Simulation summary

Crystal, Symmetry, System, Functional, Remark, Highest Γ-point phonon frequency [cm⁻¹]
cubic Zn4NbTi, "F-43m, #216", -, DFT-PBEsol, without LO-TO splitting, 337
tetragonal GaAlMn2LaC, "P4mm, #99", -, DFT-PBEsol, without LO-TO splitting, 550
orthorhombic Rh2Re, "Cmcm, #63", under 2.5 GPa, DFT-r2SCAN, without LO-TO splitting, 263
rhombohedral AlGa4N2As3, "R3m, #160", under biaxial strain of -0.5% in the (0001) plane, DFT-r2SCAN, without LO-TO splitting, 692